## monoclinic Fe5NiC2 (C2)
DFT-PBE results
remark: doubtful: it includes the strain energy of another functional's geometry
heat of formation: 0.09 eV atom⁻¹